Simulation summary

Task: estimate the hybrid DFT (HSE06) result for CuSn2 (space group Fm-3m).
Answer: K0 69 GPa

Q: What does EAM (force field) give for Co8Pt3 (space group C2/m)?
A: The K0 is 199 GPa.

Task: estimate the DFT (PBEsol) result for RbKAgAs (space group P21/m).
Answer: K0 22 GPa

Task: estimate the PET-OMat-S (machine-learned potential) result for In5Ga2AsSb6 (space group Cm).
Answer: K0 39 GPa

Task: estimate the PET-OMAD-S (machine-learned potential) result for Pd2ZnSi2 (space group C2/m).
Answer: K0 132 GPa

Q: What does PET-OMat-S (machine-learned potential) give for V2HfMoO8 (space group Cmm2) (remark: doubtful: it relaxed to a cell whose proportions differ from the given one's by over 8%)?
A: The K0 is 214 GPa.

Task: estimate the MACE-MPA-0 (machine-learned potential) result for Cu4Hg2PbGeS6Se2 (space group Cm).
Answer: K0 55 GPa

Task: estimate the PET-OMat-S (machine-learned potential) result for LaEu2Al6Ge6 (space group P-31m).
Answer: K0 60 GPa

Task: estimate the PET-OMat-S (machine-learned potential) result for V3Fe4Ga (space group Pmmm).
Answer: K0 187 GPa

Q: What does DFT (r2SCAN) give for NiO2F (space group C2221)?
A: The K0 is 117 GPa.

Q: What does EAM (force field) give for Co4PtNi2 (space group R3m)?
A: The K0 is 177 GPa.

Task: estimate the PET-MAD-S 1.6 (machine-learned potential) result for Nb2CSb (space group R-3m).
Answer: K0 165 GPa

Task: estimate the DFT (PBEsol) result for CaPb2Te3 (space group P-3m1).
Answer: K0 43 GPa

Task: estimate the DFT (PBEsol) result for Au6AgIn2 (space group P42/mnm).
Answer: K0 138 GPa

Task: estimate the PET-OMat-S (machine-learned potential) result for Mn6Fe2Co3Ge (space group Amm2).
Answer: K0 123 GPa

Q: What does MACE-MPA-0 (machine-learned potential) give for Co2PtSi2 (space group P4/mbm)?
A: The K0 is 234 GPa.